Simulation summary

formula	space group	system	theory	result
Nb5W3	R-3m	-	r2SCAN, from the optical spectrum	conduction-electron plasma energy 6.75 eV
AlCNSi	Pmn2_1, orthorhombic	-	HSE06	formation energy -0.84 eV/atom
Mg3MnTe4	P-4m2, tetragonal	-	HSE06	computed band gap 3.34 eV
La2O5Sn	C2/c, monoclinic	-	BSE on r2SCAN	oxygen K-edge XANES linear dichroic signal 1.13 Mb; redshift of the first oxygen K-edge peak from the conduction band onset by the Bethe-Salpeter equation -1.1 eV
GaPrTe2(101)	Cmcm, orthorhombic	-	r2SCAN+rVV10	surface formation energy 0.63 J m-2
RuTa8(21-31)	R-3, rhombohedral	-	r2SCAN+rVV10	E_vac − EF 3.91 eV
CuKS	Pnma, orthorhombic	-	r2SCAN+rVV10	maximum acousto-optical figure of merit n⁶p²/(ρv³) for longitudinal sound waves 135.88 10⁻¹⁵ s³/kg; maximum Brillouin figure of merit n⁷p²/(ρv) 1540 10⁻⁹ m² s/kg; pressure derivative of the average refractive index (dn/dP) 35.52 10⁻³ per GPa; maximum stress-optic coefficient 78.8 per TPa
Ti2Pd2Au	Cmcm	(001) surface	PBEsol	surface formation energy 1.74 J m-2